Calculated properties

[r²SCAN] Si: the Si(001) surface with 2 Br and 2 Si added, structure 978bb5: energy referenced to the starting point = -0.46 eV
[r²SCAN] ThPt3Ge [P4mm]: magnetic moment = 0.00 Bohr magnetons per atom
[r2SCAN+rVV10] PbPdO2 [Imma, no. 74]: calculated E_g = 0.00 eV
[VASP (PBE, k-mesh)] OV⁰ in 3C-SiC: ZPL energy = 1.070 eV, Huang–Rhys parameter S = 1.25, radiative lifetime = 66.8 ns
[r²SCAN] LiMg2Si [Fm-3m, no. 225]: calculated E_g = 0.00 eV
[GGA-PBE] NiCuSb2 [P-3m1]: crystallographic density D_x = 8.08 g/cc, decomposition energy (negative if stable) = 5 meV atom⁻¹, atomisation energy per atom = 3.56 eV per atom, electronic density of states at the Fermi level N(E_F) = 0.39 per eV per atom
[r2SCAN+rVV10] NaCaP [F-43m, no. 216]: magnetic moment = 0.00 Bohr magnetons per atom
[GGA-PBE] LiBaIr [P63/mmc], (11-20) surface: specific surface energy = 0.18 J/m²
[HSE06+D3] MgIn2Te2O10 [P42/mnm, no. 136]: calculated E_g = 2.95 eV
[our DFT code (PBE)] Sc3Si5/Si (1/3 Al in plane 1, doping 1 × 10²⁰ cm⁻³): energy barrier for electrons = 0.268 eV, ideal work of adhesion = 2.60 J/m², depth of E_F in the slab's own bands = 0.00 eV, base-10 logarithm of the contact resistivity to p-type material = -8.14 Ω cm²
[VASP (PBEsol with hybrid band edges)] GaSb:Be (N_Be = 10^19.33 cm⁻³, T_growth = 550 °C, anion share = 1): log10 of the p-type carrier density in 1/cm³ = 19.33, log₁₀(compensating charge density/cm⁻³) = 15.66, chemical-potential supersaturation = -0.238 eV
[HSE06+D3] Al2TeSe2 [Imm2, no. 44]: magnetic moment = 0.00 Bohr magnetons per atom
[r²SCAN] CaAl6 [P42/mnm, no. 136]: E_f = -0.11 eV per atom
[r²SCAN] Ac2NiCu(211) surface [Fm-3m, no. 225], non-spin-polarized: specific surface energy = 0.68 J/m²
[RPBE] MgPd2In2Sn(0001) surface [R3m, no. 160]: RPBE adsorption energy of H = 0.14 eV, energy of adsorption of CO (GGA-RPBE) = -0.37 eV, difference in adsorption energy (H minus CO) calculated with the RPBE functional = 0.51 eV
[GGA-PBE] H in Al (c_Sc = 2500 ppm, T = 105 °C): trap-site binding energy = 0.223 eV
[r2SCAN+rVV10] Ca3Y8N9H2(001) surface [C2/m, no. 12]: specific surface energy = 0.93 J/m²
[our DFT code (PBE-D3)] Si(C(C(F)(F)F)(C(F)(F)F)C(F)(F)F)Cl3, 300 °C: saddle-point energy on oxide = 0.95 eV, oxide-surface reaction energy = -0.46 eV, common logarithm of the covered fraction of the less reactive surface = -3.36
[r²SCAN] H|Si4|Cl at −2% strain with 19.7×10¹² holes per cm²: voltage on the gate = -1.64 V, capacitance-equivalent SiO₂ thickness = 1.78 nm
[vdW-DF-cx] PbMgGe2Cl14 [P-31c, no. 163]: volume = 31.0 Å3/atom
[r²SCAN] Lu5Pt2In [I4/mcm]: E_f = -0.90 eV per atom
[VASP and PySCF (embedded CASSCF)] Cr³⁺-doped Rb2LiScCl6: ²E level = 2.371 eV, ⁴T_2 absorption energy = 1.496 eV, hν_em = 1.175 eV
[r²SCAN] Sr2CuNiN2(001) surface [Pmmm, no. 47], non-spin-polarized: specific surface energy = 1.19 J/m²
[r²SCAN] Ba2PdSb [Fm-3m, no. 225]: magnetic moment = 0.00 Bohr magnetons per atom